Task: estimate the r2SCAN result for HfTaNbC3 (space group P3m1) (biaxially strained by +2.4% in the (11-20) plane, cell otherwise fixed).
Answer: intrinsic resistivity at 300 K 35 μΩ cm

Q: What does PET-OMat-S (machine-learned potential) give for Hf2Mn (space group I4/mmm) (fixed Ta2Mn cell)?
A: The wavenumber of the lowest-lying optical phonon at the Brillouin zone centre (negative if imaginary) is 112.4 cm^-1.

Task: estimate the HSE06 result for ordered Zr0.5Ti2.5Sn (space group I4/mmm).
Answer: shear sound speed (polycrystalline) 3.000 km s⁻¹ and Debye temperature (elastic) 376.4 K

Task: estimate the HSE06 result for NaZnAsO4 (space group I-4).
Answer: density 3.536 g/cm3, average nearest-neighbor distance ⟨d_NN⟩ 1.826 angstrom, cell parameter a 5.246 angstrom, c 7.755 angstrom and avg. NN distance at the Zn site (4 neighbors) 1.972 angstrom

Q: What does PBEsol give for RuCu4Al3 (space group P3m1)?
A: The mean atomic volume is 13 Å³/atom.

Task: estimate the r²SCAN+D4 result for LaLuCu2O2Se2 (space group P4mm) (-2% (100) biaxial strain).
Answer: static k value 18

Task: estimate the LDA result for GaAlTeS (space group P3m1) (-0.8% biaxial strain in the (0001) plane).
Answer: elastic strain energy 1.104 meV atom⁻¹ and half-trace of the in-plane stress tensor (compression negative) -0.860 GPa

Q: What does PBEsol give for SrLaAu2P2 (space group P-3m1) (fixed SrLaPt2P2 cell) (remark: without LO-TO splitting)?
A: The ω_max(Γ) is 313 cm^-1.

Q: What does TASK give for CaHfSi2O7 (space group C2) (remark: doubtful)?
A: The hole eff. mass (directional harmonic avg.) is 2.944 m_e.

Task: estimate the r2SCAN result for LuHf2Ir3Co3In3 (space group Imm2) (remark: not the ground state).
Answer: average distance from Hf to its 8 nearest neighbors 2.752 angstrom

Task: estimate the HSE06 result for NbMo2C2 (space group R-3m) (remark: without LO-TO splitting).
Answer: ω_max(Γ) 674 cm^-1

Task: estimate the B3PW91 result for K2Tl3InBr6 (space group C2) (+1.5% (001) biaxial strain).
Answer: calculated smallest direct gap 3.745 eV